Computed values

- the reaction CH3CHCH2* → CH2CHCH2* + H* on Ru(0001): harmonic transition-state theory on r2SCAN+rVV10//rev-vdW-DF2 (remark: the same calculation in rev-vdW-DF2 missed its lab check on barriers) log10 k_fwd (s⁻¹) at 200 °C 10.0, log10 k_fwd (s⁻¹) at 300 °C 10.5, log10 k_fwd (s⁻¹) at 400 °C 10.9, log10 of the reverse rate coefficient in s⁻¹ per surface site at 300 °C, for unit coverages of the reacting species 5.6, log10 of the reactive sticking probability at 300 °C 0.0
- reaction Mo(acac)* + H* → Mo* + Hacac* on Mo(110), Hacac: acetylacetone (enol), acac: acetylacetonate: harmonic transition-state theory on r2SCAN+rVV10//rev-vdW-DF2 (remark: the same calculation in rev-vdW-DF2 missed its lab check on barriers; the barrier may be far too high, as the path may not begin at the reactant's lowest pose; only an estimate, as no saddle converged) log10 of the forward rate coefficient in s⁻¹ per surface site at 200 °C, for unit coverages of the reactants -5.0, log10 of the forward rate coefficient in s⁻¹ per surface site at 300 °C, for unit coverages of the reactants -2.0, log10 of the forward rate coefficient in s⁻¹ per surface site at 400 °C, for unit coverages of the reactants 0.1, log10 of the reverse rate coefficient in s⁻¹ per surface site at 300 °C, for unit coverages of the reacting species 8.8